CuTi(PO4)2 [P21/m] by r2SCAN+U -> average Bader volume of Cu 9.8 Å3, average Bader volume of Ti 7.1 Å3, average Bader volume of P 2.7 Å3, average Bader volume of O 14.7 Å3
Ba$_3$O$_2$(PO$_4$) [Cm] by r2SCAN -> V/N 19 Å^3/atom
Y2Ni2Ag [P4/mbm] by r2SCAN -> real part of the dielectric function at 633 nm -5.4, ε″(633 nm) 19
Cs3RhCl6 [C2/m] by r2SCAN+rVV10 -> electron density-of-states effective mass 3.6 m0, N$_c$ at 300 K 1.7e+20 cm⁻³, gap to the next-higher conduction band 0.01 eV, hole mass 13 m0, valence-band density-of-states effective mass 19 m0, effective density of states at the valence band edge at 300 K 2e+21 cm⁻³
Nb$_3$Rh$_4$In intermetallic [Pmma] by r2SCAN -> formation enthalpy -0.4 eV/atom
C14H11Cl3N4O2 [P-1] by r2SCAN+rVV10 -> hole mass 2° off the a-axis 3.8 m0, hole effective mass at 18° from the normal to the ab plane 47 m0
Pd$_9$PtIn$_2$ intermetallic [P4/mmm] by r2SCAN -> interband ε$_2$ at 3 eV 10, interband ε$_2$ at 5 eV 6.0
PbUF$_7$ (lead uranium fluoride) [P$\bar{1}$] by r2SCAN+rVV10 -> magnetic moment on the uranium atom 0.87 Bohr magnetons
Ag$_2$PdCl$_6$ (silver palladium chloride) [Pnnm] by r2SCAN -> energy separation between the two highest valence bands 0.00 eV
KLi$_2$CeBr$_6$ (potassium lithium cerium bromide) [R3] by HSE06 -> size of the largest magnetic moment inside any cerium atomic sphere 0.99 Bohr magnetons
Ba6AsSe2Cl3 [C2/m] by HSE06 -> computed electronic band gap 0.0 eV
Li$_5$SbS [P4/mmm] by r2SCAN -> effective mass of conduction electrons within the a–b plane 0.45 m0, electron m* (∥ c) 0.50 m0